{"compound": "amorphous In-Ga-Zn oxide (In:Ga:Zn = 5:1:6)", "system": "In atom (bonded to 6 O; 3.56 Å from the defect) at an O vacancy holding two H (charge 0; as two H on metals; the missing O was bonded to 1 In and 3 Zn; nearest metals Zn at 1.9 Å, Zn at 1.9 Å, In at 2.1 Å, Zn at 2.2 Å and In at 3.6 Å)", "method": "LAK on r2SCAN geometries", "remark": "such values missed their lab check, which had only other elements; a learned potential made the glass; the sign means little, as η is near 1", "indium-115 quadrupolar coupling C_Q [MHz]": -170}
{"compound": "amorphous form of InGaZnO4", "system": "In atom (bonded to 6 O; 3.65 Å from the defect) at an O vacancy (charge 0; the missing O was bonded to 1 In, 2 Ga and 1 Zn; nearest metals Ga at 1.5 Å, Ga at 1.7 Å, Zn at 2.2 Å, In at 2.4 Å and Ga at 3.5 Å)", "method": "DFT-r2SCAN", "remark": "such values missed their lab check, which had only other elements; a learned potential made the glass", "indium-115 quadrupolar coupling C_Q [MHz]": 166, "quadrupolar asymmetry parameter η_Q": 0.31}
{"compound": "amorphous oxide with a metal composition of In:Ga:Zn = 3:1:1", "system": "In atom (bonded to 4 O; 3.91 Å from the defect) at interstitial H (charge -1; as H on metal; nearest metals In at 1.8 Å, In at 2.2 Å, Ga at 2.9 Å, In at 3.0 Å and Zn at 3.7 Å)", "method": "HSE06 on r2SCAN geometries", "remark": "such values missed their lab check, which had only other elements; a learned potential made the glass; usually not the lowest form at this charge; includes a lasting rearrangement of the glass", "indium-115 quadrupolar coupling C_Q [MHz]": 223}
{"compound": "amorphous oxide with a metal composition of In:Ga:Zn = 2:1:1", "system": "In atom (with a share of the trapped electrons; neighbours O at 2.07, 2.17 and 2.18 Å; nearest metal In at 2.97 Å; 4.15 Å from the defect) at interstitial H (charge -1; as a hydroxyl; nearest metals Zn at 2.4 Å, Zn at 2.5 Å, In at 2.6 Å, In at 2.8 Å and In at 3.0 Å)", "method": "HSE06 on r2SCAN geometries", "remark": "such values missed their lab check, which had only other elements; a learned potential made the glass; metals trap two of the electrons, and in HSE06 such forms are almost never as stable as charge +1", "indium-115 quadrupolar coupling C_Q [MHz]": 313, "quadrupolar asymmetry parameter η_Q": 0.85}
{"compound": "amorphous oxide with a metal composition of In:Ga:Zn = 10:1:1", "system": "In atom (bonded to 6 O; 3.87 Å from the defect) at an O vacancy holding two H (charge +2; as one H on metal and a hydroxyl; the missing O was bonded to 3 In and 1 Zn; nearest metals In at 1.9 Å, In at 2.3 Å, Zn at 2.6 Å, In at 2.8 Å and In at 3.4 Å)", "method": "LAK on r2SCAN geometries", "remark": "such values missed their lab check, which had only other elements; a learned potential made the glass", "indium-115 quadrupolar coupling C_Q [MHz]": -346}
{"compound": "amorphous oxide with a metal composition of In:Ga:Zn = 3:1:2", "system": "In atom (bonded to 6 O; 2.60 Å from the defect) at interstitial H (charge +1; as a hydroxyl; nearest metals In at 2.6 Å, In at 2.7 Å, In at 2.8 Å, Ga at 2.8 Å and In at 2.9 Å)", "method": "DFT-r2SCAN", "remark": "such values missed their lab check, which had only other elements; a learned potential made the glass", "indium-115 quadrupolar coupling C_Q [MHz]": -149, "quadrupolar asymmetry parameter η_Q": 0.85}
{"compound": "amorphous In-Ga oxide (In:Ga = 2:1)", "system": "In atom (with a share of the trapped electrons; neighbours O at 2.14, 2.16, 2.23 and 2.24 Å; nearest metal In at 2.90 Å; 1.81 Å from the defect) at an O vacancy (charge 0; the missing O was bonded to 2 In and 1 Ga; nearest metals In at 1.5 Å, In at 1.8 Å, Ga at 1.9 Å, Ga at 3.5 Å and In at 3.6 Å)", "method": "LAK on r2SCAN geometries", "remark": "such values missed their lab check, which had only other elements; a learned potential made the glass", "indium-115 quadrupolar coupling C_Q [MHz]": 279, "quadrupolar asymmetry parameter η_Q": 0.45}
{"compound": "amorphous oxide with a metal composition of In:Ga:Zn = 1:1:2", "system": "In atom (bonded to 5 O; to 6 O without the defect; 3.28 Å from the defect) at an O vacancy (charge +2; the missing O was bonded to 2 In and 2 Zn; nearest metals Zn at 1.7 Å, In at 2.6 Å, Ga at 3.0 Å, Zn at 3.1 Å and Zn at 3.2 Å)", "method": "HSE06 on r2SCAN geometries", "remark": "such values missed their lab check, which had only other elements; a learned potential made the glass; includes a lasting rearrangement of the glass", "indium-115 quadrupolar coupling C_Q [MHz]": 201}
{"compound": "amorphous In-Zn oxide (In:Zn = 5:1)", "system": "In atom (bonded to 6 O at 2.11 to 2.29 Å), defect-free, quenched sample 2", "method": "HSE06 on r2SCAN geometries", "remark": "such values missed their lab check, which had only other elements; a learned potential made the glass", "indium-115 quadrupolar coupling C_Q [MHz]": -151}
{"compound": "amorphous oxide with a metal composition of In:Ga:Zn = 5:1:3", "system": "In atom (bonded to 6 O at 2.13 to 2.39 Å), defect-free, melt-quenched sample 2", "method": "DFT-r2SCAN", "remark": "such values missed their lab check, which had only other elements; a learned potential made the glass", "indium-115 quadrupolar coupling C_Q [MHz]": -139, "quadrupolar asymmetry parameter η_Q": 0.53}
{"compound": "amorphous In-Ga-Zn oxide (In:Ga:Zn = 1:3:2)", "system": "In atom (bonded to 4 O and 1 H; to 5 O without the defect; 2.06 Å from the defect) at interstitial H (charge -1; as H on metal; nearest metals Zn at 1.6 Å, In at 2.1 Å, Ga at 2.4 Å, Ga at 3.1 Å and Ga at 3.2 Å)", "method": "LAK on r2SCAN geometries", "remark": "such values missed their lab check, which had only other elements; a learned potential made the glass; usually not the lowest form at this charge; includes a lasting rearrangement of the glass", "indium-115 quadrupolar coupling C_Q [MHz]": -207}
{"compound": "amorphous oxide with a metal composition of In:Ga:Zn = 4:1:1", "system": "In atom (bonded to 5 O and 1 H; to 5 O without the defect; 2.10 Å from the defect) at an O vacancy holding one H (charge +1; as H on metal; the missing O was bonded to 3 In and 1 Zn; nearest metals Zn at 1.9 Å, In at 2.1 Å, In at 2.2 Å, In at 2.4 Å and In at 3.6 Å)", "method": "HSE06 on r2SCAN geometries", "remark": "such values missed their lab check, which had only other elements; a learned potential made the glass", "indium-115 quadrupolar coupling C_Q [MHz]": 226}
{"compound": "amorphous InGaO_x (In/Ga = 1/1)", "system": "In atom (neighbours O at 2.04, 2.06, 2.09 and 2.23 Å; H at 1.87 Å; nearest metal Ga at 3.00 Å; 1.87 Å from the defect) at an O vacancy holding one H (charge +1; as H on metal; the missing O was bonded to 3 In; nearest metals In at 2.0 Å, In at 2.1 Å, In at 2.5 Å, Ga at 3.2 Å and In at 3.5 Å)", "method": "HSE06 on r2SCAN geometries", "remark": "such values missed their lab check, which had only other elements; a learned potential made the glass", "indium-115 quadrupolar coupling C_Q [MHz]": 263, "quadrupolar asymmetry parameter η_Q": 0.22}
{"compound": "amorphous In-Ga oxide (In:Ga = 3:1)", "system": "In atom (bonded to 5 O; 3.20 Å from the defect) at an O vacancy holding one H (charge +1; as H on metal; the missing O was bonded to 4 In; nearest metals In at 2.0 Å, In at 2.4 Å, In at 2.5 Å, In at 2.6 Å and In at 3.2 Å)", "method": "HSE06 on r2SCAN geometries", "remark": "such values missed their lab check, which had only other elements; a learned potential made the glass", "indium-115 quadrupolar coupling C_Q [MHz]": 199}
{"compound": "amorphous oxide with a metal composition of In:Ga:Zn = 2:2:1", "system": "In atom (bonded to 5 O at 2.11 to 2.18 Å), defect-free, melt-quenched sample 8", "method": "HSE06 on r2SCAN geometries", "remark": "such values missed their lab check, which had only other elements; a learned potential made the glass", "indium-115 quadrupolar coupling C_Q [MHz]": -113}
{"compound": "amorphous form of In2O3", "system": "In atom (bonded to 5 O at 2.03 to 2.24 Å), defect-free, melt-quenched sample 2", "method": "LAK on r2SCAN geometries", "remark": "such values missed their lab check, which had only other elements; a learned potential made the glass", "indium-115 quadrupolar coupling C_Q [MHz]": -172}